Calculated properties

Q: What does DFT (r2SCAN) give for LiC2N3 (Cmc21)?
A: The volumetric mass density is 3.28 g/cm3, the formation energy ΔEcp relative to the most competing phases is 460 meV/atom and the atomization energy per atom is 5.06 eV atom⁻¹.

Task: estimate the r2SCAN+rVV10 result for CaNiSi (P4/nmm).
Answer: volumetric mass density 3.87 g/cm3, formation energy ΔEcp relative to the most competing phases 12 meV/atom, atomization energy per atom 4.56 eV atom⁻¹ and total density of states (TDOS) at EF 0.64 per eV per atom

Task: estimate the r2SCAN+rVV10 result for Tl2Bi2S (P-3m1).
Answer: volumetric mass density 8.49 g/cm3, formation energy ΔEcp relative to the most competing phases 38 meV/atom, atomization energy per atom 2.79 eV atom⁻¹ and total density of states (TDOS) at EF 0.07 per eV per atom

Measurements on HfSiO4 (I41/a) find a density of 7.76 g/cm³ (scheelite type).
Task: estimate the DFT (PBE) result for scheelite-type HfSiO₄.
Answer: volumetric mass density 7.52 g/cm3, formation energy ΔEcp relative to the most competing phases 83 meV/atom and atomization energy per atom 6.97 eV atom⁻¹